Computed values

H-covered Ru(0001) (θ = 1 ML, fcc sites), C atom (bonded to H and 2 N; C-N 1.32 to 1.34 Å) of intact adsorbed 1,2,4-triazole, at a coverage of 0.99/nm² / r2SCAN ΔSCF on r2SCAN+rVV10 geometries (remark: not checked against measurements; a charge-transfer final state, so the main line may lie higher) / core-level C 1s binding-energy shift (relative to C bonded to H and 2 N in gaseous triazole, 1.32 and 1.34 Å from its heavy neighbours, after adding the adsorbate-free surface's work function) -1.36 eV / final-state (screening) part of the C 1s shift (relative to C bonded to H and 2 N in gaseous triazole, 1.32 and 1.34 Å from its heavy neighbours, after adding the adsorbate-free surface's work function) -2.50 eV
bare Co(0001), reaction [C2H3O2]* + HfCl4 → Cl* + [C2H3O2]HfCl3* at a full inhibitor layer of acetic acid (bound by AcOH → C2H3O2* + ½ H2; 6.8 per nm²), less one molecule per cell,, 1.47 nm² cell / r2SCAN+rVV10 (remark: not checked against measurements) / final-state energy with products adsorbed, relative to reactants at infinite separation -2.06 eV
amorphous SiO2 with 4.1 Si-CH3 per nm², B atom (in BCl2; bonded to 2 Cl, and to C of the surface) of reacted BCl3 (split into CH3BCl2 (with CH3 from the slab, with no bond to the surface) and Cl (on Si)), coverage 0.69 per nm² / r2SCAN on r2SCAN+rVV10 geometries (remark: one small patch, and a learned potential made the glass; other products may be lower) / ground-state partial charge on B from Bader analysis 2.02 e / final-state partial charge on B from Bader analysis, including the charge of the core hole 0.46 e / Bader electrons gained by the adsorbate upon core-hole creation (overestimates the charge transfer) 1.05
gaseous Mo(C6H6)2, name: bis(benzene)molybdenum / B2GP-PLYP-D3(BJ)//ωB97X-D3(BJ) (remark: not checked against measurements) / vertical ionisation energy (VIE) 5.48 eV / adiabatic IP 5.51 eV
reduced-density amorphous InGaZnO₄ (ρ = 4.75 g cm⁻³), In atom (neighbours O at 2.06, 2.10, 2.11, 2.15 and 2.41 Å; nearest metal In at 3.09 Å; 2.15 Å from the defect) at an O vacancy (charge +1; the missing O was bonded to 3 In; nearest metals In at 2.1 Å, In at 2.3 Å, In at 2.5 Å, Ga at 3.2 Å and Zn at 3.6 Å) / r2SCAN meta-GGA (remark: a learned potential made the glass; it may ionize in a larger cell; this form is never the stable one in HSE06) / atomic s spin population ρ_s in the PAW sphere 0.023 electrons / p spin population ρ_p inside the atom's PAW sphere 0.009 electrons / net spin of d character in the atom's projector augmented-wave sphere 0.002 electrons
2×1-reconstructed clean Ge(001), reaction GeH4(g) → GeH3* + H* (dissociative adsorption) at the two atoms of one dimer (bare Ge and bare Ge), 2.56 nm² surface cell / transition-state theory on rev-vdW-DF2//r2SCAN+rVV10 (remark: r2SCAN+rVV10 missed its lab check on barriers) / base-10 logarithm of the per-site rate (s⁻¹, per free site) of barrier crossing from the gas at 1 Torr and 300 °C -0.4 / base-10 logarithm of the per-site rate (s⁻¹, per free site) of barrier crossing from the gas at 1 Torr and 400 °C 0.1 / base-10 logarithm of the per-site rate (s⁻¹, per free site) of barrier crossing from the gas at 1 Torr and 500 °C 0.5 / log10 of the surface reaction rate constant in s⁻¹, starting from the adsorbed state, at 300 °C 6.8 / log10 of the surface reaction rate constant in s⁻¹, starting from the adsorbed state, at 400 °C 7.6 / log10 of the surface reaction rate constant in s⁻¹, starting from the adsorbed state, at 500 °C 8.2
elementary step SiF₄* → SiF₃* + F* on the Si-terminated (011) surface of MnP-type RhSi (axes b < a < c) / r2SCAN+rVV10//rev-vdW-DF2 (remark: the same calculation in rev-vdW-DF2 missed its lab check) / energy barrier for the surface reaction from the adsorbed initial state 0.68 eV / transition-state level on the energy profile, with the gas-phase reactant as zero 0.38 eV
gaseous LuCl3 / PBE0-D3(BJ) / permanent electric dipole moment 0.01 D / E(HOMO) -9.13 eV / calculated HOMO-LUMO energy gap 6.25 eV / zero-point energy (ZPE) 7.4 kJ mol⁻¹ / standard absolute molar entropy, 298 K 346 J/(mol K) / harmonic wavenumber of the strongest infrared band 356 cm^-1
(101̄0)-oriented 180° domain wall in Zn₀.₆₆₇Mg₀.₃₃₃O with the wurtzite structure, inversion boundary IDB* with zigzag structure, one sample of random alloy disorder on 216 sites / PBEsol on r2SCAN+rVV10 geometries (remark: not checked against measurements) / domain wall energy density 153 mJ/m² / average Peierls-type barrier for one-step motion of a flat domain wall 208 mJ/m²
gaseous Fe(CO)3(N2)⁻, doublet, anion of: tricarbonyl(dinitrogen)iron / ωB97X-D3(BJ) / q_Hirshfeld(Fe) -0.14 e / least positive Hirshfeld partial charge among the CO ligands -0.26 e / highest net charge on an individual carbonyl ligand from Hirshfeld population analysis -0.21 e / Hirshfeld charge on the dinitrogen ligand -0.13 e / Fe Hirshfeld spin population 0.94 / lowest integrated Hirshfeld spin density on a single carbonyl ligand -0.03
one Ta atom on suspended monolayer 1H-MoS₂ where the two S atoms of one column are both exchanged for O / r2SCAN+rVV10 (remark: this method missed its lab check; a lower state that displaces an atom of the sheet isn't counted) / adsorption energy at the most stable site, relative to the isolated atom (positive = bound) 5.51 eV / adsorption energy at the most stable site relative to bulk Ta, negative if more stable than the bulk 2.79 eV / energy relative to an adatom on the pristine sheet at its deepest site -2.39 eV
a Si dangling bond (backed by three O) with added NH2 near the interface of SiO2 on the polar faces of 4H-SiC, 4.6 Å into the amorphous SiO2 from interface 1, the Si face, (0001), of 4H-SiC against SiO2 / r2SCAN meta-GGA (remark: one site in one model; the site was built around H, so may be tight; a lower structure may be missing; not checked against measurements) / passivation reaction energy (negative if exothermic) exchanging atoms with N2 molecules and H2 molecules (Fermi level at mid-gap of 4H-SiC) -3.20 eV / passivation reaction energy (negative if exothermic) from NH3, releasing 1/2 H2 (Fermi level at mid-gap of 4H-SiC) -2.21 eV
P4mm PbZr₀.₅Ti₀.₅O₃(001) slab between two SrO-terminated SrNbO₃(001) electrodes held at the same potential, 17 cation planes thick, ending in (Zr,Ti)O2, ordered alloy, cubic perovskite SrNbO3 strained to fit the film, abrupt single-domain model / TASK on r2SCAN+rVV10 geometries (remark: not checked against measurements; sensitive to the k-mesh; carriers spilled into the film in r2SCAN+rVV10, so barriers and fields reflect a pinned band edge, not the interface) / out-of-plane E-field in the film (negative if depolarizing) -3.0 MV/cm
Pd1 Sr1 Tl2 in Cmcm, after r2SCAN structural relaxation, unit cell with a < c < b / r2SCAN meta-GGA / ⟨v_F⟩ 6.65 ×10⁵ m/s
gaseous Cr(PF3)2, name: bis(trifluorophosphine)chromium / ωB97M-V//ωB97X-D3(BJ) / Cr 4s character of the excess-electron orbital in the relaxed anion 58 % / P 3s character of the excess-electron orbital in the relaxed anion 9 % / Cr 3d character of the excess-electron orbital in the relaxed anion 9 % / P 3p character of the excess-electron orbital in the relaxed anion 8 % / proportion of the additional electron's orbital in the relaxed negative ion not described by the free atoms' occupied shells 14 % / r.m.s. radius of the attached electron's orbital in the geometry-optimised anion 2.2 Å
gas-phase reaction Al(C2H5)2F → AlH(C2H5)F + C2H4 / transition-state theory on CCSD(T)//PBE0-D3(BJ) with Lindemann falloff (remark: the same calculation in ωB97M-V missed its lab check on main-group rates) / log10 of the first-order rate constant in s⁻¹ at 300 °C under 100 Pa of N₂ -1.0
an isolated pair of neutral Na and Si atoms, lowest electronic state found, relative to the separate atoms / scalar-relativistic PBE0 (remark: not checked against measurements) / pair potential V(r) at r = 2.4 Å -1.244 eV
atomic N adsorbed on bare NiSi(010), in the setting Pnma, whose b is the shortest axis, surface coverage 0.89 /nm² / RPA@PBEsol//r2SCAN+rVV10 (remark: not checked against measurements; the thin slab distorts; the surface is metastable, as it has a lower form) / adsorption energy E_ads (negative = exothermic) -5.62 eV
gaseous Ta(NH2)5, name: pentaamidotantalum / ωB97X-D3(BJ) / vibrational zero-point energy 3.446 eV
one F atom on free-standing monolayer h-BN with a divacancy, where the atom lands / rev-vdW-DF2 on r2SCAN+rVV10 geometries (remark: bonds of the sheet break open) / total magnetic moment μ_tot (spin contribution) 1 μ_B
beta-Si3N4 in P63/m, Se on N's site, on the N site with 3 Si neighbours at a mean 1.73 Å, net spin 1 μB at charge +2 and 0 μB at charge +1, in a metastable form at charge +1 / r2SCAN meta-GGA (remark: one charge would lose its carrier to a band; such barriers missed their lab check, and real ones can be far lower) / E_b,p (classical, CC diagram, q = +1 before capture) 0.24 eV
slab model of the tetragonal HfO₂ (110) surface (P42/nmc, free-standing, 6 cation layers), top and bottom surfaces each with 2 NH₃ added per 26 Å², Miller indices of the 3.6 × 3.6 × 5.2 Å cell / r2SCAN+rVV10 (remark: not checked against measurements; the film left that phase as it relaxed, and what it became depends on the search; the phase may yet survive in DFT) / cation interlayer distance d_1,2, counted from the surface and averaged over the two sides of the slab 2.626 Å / cation interlayer distance d_2,3, counted from the surface and averaged over the two sides of the slab 2.636 Å / cation interlayer distance d_3,4, counted from the surface and averaged over the two sides of the slab 2.632 Å
gas-phase electron–SiH₃(NSi₂H₆) collision process yielding the SiH₂(NSi₂H₆)⁺ fragment ion, a neutral H atom and 2 free electrons / B2GP-PLYP-D3(BJ)//ωB97X-D3(BJ) (remark: not checked against measurements) / reaction threshold energy from thermochemistry at 0 K 10.31 eV
free-standing (01-11) film of 6 cation layers cut from hexagonal (P-3m1) La2O3, indexed on a 3.9 × 3.9 × 6.1 Å cell, 2×1 cell, with 1 × (O replaced by 2 F) on each face per 55 Å² cell / one-shot HSE06 on r2SCAN+rVV10 orbitals and geometries (remark: this method missed its lab check; the k-mesh can miss a band edge) / IE from the bulk valence band edge (two-face mean) 6.66 eV
diamond (carbon), strontium on a lattice site, defect charge -1, spin magnetic moment 1 μ_B / r2SCAN meta-GGA (remark: its structure depends on the supercell's size) / nearest-neighbor Sr–C distance (2 C atoms) 1.98 Å / Sr–C bond-stretching force constant (2 nearest C neighbours) 24.2 eV/Å² / distance from Sr to each of its 3rd to 4th closest C neighbors 2.08 Å / Sr–C bond-stretching force constant k (3rd–4th closest C atoms) 22.2 eV/Å²
P substituting for Ni at the coincidence interface of NiAl(110) with bcc Ta(110), one solute atom per 0.70 nm², matched at 2:3 surface cells, rotated by 0°, Ta strained by 0.1% and 0.1% / RPBE (remark: not checked against measurements; an idealized interface, with no sites tried inside the Ta; the solute relaxes over 1 Å off that site) / impurity segregation energy at the most favourable site with respect to a substitutional lattice site in bulk NiAl (negative = exothermic) -2.09 eV
the reaction 1/2 [NiCl2]2(g) + 5/6 Si3H8(g) → NiSi2(s) + 1/2 SiCl4(g) + 10/3 H2(g) / ωB97M(2) with measured sublimation enthalpies and rev-vdW-DF2's formation energy of the solid (remark: the same calculation in ωB97M-V missed its lab check) / ΔH(298 K) of reaction -3.64 eV
hydrogen transfer from adsorbed Ta(CH₃)₂(NH₂)Cl₂ to the N-terminated ε-TaN(101̄1) surface to form adsorbed Ta(CH₃)₂(NH)Cl₂ / harmonic transition-state theory on rev-vdW-DF2 (remark: this method missed its lab check on barriers; a reactant or product has no intact minimum) / log10 of the forward rate constant in s⁻¹ at 200 °C 3.9 / log10 of the forward rate constant in s⁻¹ at 300 °C 5.7 / log10 of the forward rate constant in s⁻¹ at 400 °C 7.0
amorphous gallium zinc oxide with an atomic Ga:Zn ratio of 1:5, O atom (bonded to 4 Zn; 3.33 Å from the defect) at interstitial H (charge -1; as H on metal; nearest metals Zn at 1.7 Å, Zn at 1.8 Å, Zn at 2.6 Å, Zn at 3.3 Å and Zn at 3.3 Å) / LAK on r2SCAN geometries (remark: such values missed their lab check; a learned potential made the glass; usually not the lowest form at this charge) / nuclear quadrupole coupling constant C_Q of ¹⁷O 1.52 MHz
Si0.5Ge0.5(100)-(2×1), with one F on each dimer atom, etch step F2(g) → F (on a further Ge) + F (on a further Si), with the surface's Ge-Si parted (the first reaction of F2 near the Si-Ge back bond of (*Ge)SiF3; once the site has reacted with 2 F2), at a site where one Ge atom starts bonded to Si at 2.36, Ge at 2.43, Ge at 2.44, Ge at 2.45 Å, 1.22 nm² cell / r2SCAN+rVV10 (remark: not checked against measurements; one random arrangement of the alloy) / E_ads before reaction (negative = bound) -0.16 eV / reaction energy with the separated reactants as the zero of energy -7.67 eV
amorphous gallium zinc oxide with an atomic Ga:Zn ratio of 5:1, H atom (neighbours Ga at 1.55 Å (which has 4 O); nearest O at 2.36 and 2.46 Å) at interstitial H (charge -1; as H on metal; nearest metals Ga at 1.6 Å, Ga at 2.4 Å, Ga at 2.9 Å, Ga at 3.0 Å and Zn at 3.1 Å) / r2SCAN meta-GGA (remark: such values missed their lab check, which had only other elements; a learned potential made the glass; usually not the lowest form at this charge) / ²H quadrupolar coupling constant (C_Q) 0.080 MHz / EFG tensor asymmetry 0.11
otherwise H-covered Si(110), band of the antisymmetric deformation of CH3 bonded to Si (2 modes per cell) at the reacting site after the step SiH3CH3(g) → SiH2CH3* + H* (at two bonded surface atoms (bare Si and bare Si)), 1.3 nm² cell / DFT (PBEsol) (remark: not checked against measurements; the product may have lower forms; rough, from few k-points) / I_IR per cell (in-plane, x + y) 8.3 km/mol